## MgGeZnO<sub>3</sub> [No. 156]
DFT-LDA results
hole effective mass (harmonic mean over directions): 2.966 mₑ

## ZnPbSSe [R3m]
DFT (PBE) results
hole effective mass (harmonic mean over directions): 0.487 mₑ

## LaYGa2O6 [R32], at 10 GPa
DFT-LDA results
hole effective mass (harmonic mean over directions): 1.555 mₑ

## SrCa<sub>3</sub>Zn<sub>2</sub>N<sub>4</sub> [No. 38], biaxial ε<sub>∥</sub> = +0.75%, (001) plane
DFT (PBEsol) results
hole effective mass (harmonic mean over directions): 0.761 mₑ
E(ε) − E(0): 0.816 meV/atom
average in-plane stress (tensile positive): 1.164 GPa

## ZrTi2GeO8 [P2], +3% uniaxial strain along [010]
DFT (PBEsol) results
remark: doubtful
hole effective mass (harmonic mean over directions): 3.354 mₑ

## In<sub>2</sub>S<sub>2</sub>Te [No. 109]
DFT (PBEsol) results
remark: doubtful
hole effective mass (harmonic mean over directions): 2.163 mₑ

## gallium(III) oxide (Ga<sub>2</sub>O<sub>3</sub>) [No. 167], cell parameters taken from Sc<sub>2</sub>O<sub>3</sub>
DFT (PBEsol) results
hole effective mass (harmonic mean over directions): 1.552 mₑ

## Sr<sub>2</sub>TiSnO<sub>6</sub> [No. 83], cell parameters taken from Sr<sub>2</sub>HfSnO<sub>6</sub>
DFT (PBE) results
hole effective mass (harmonic mean over directions): 1.202 mₑ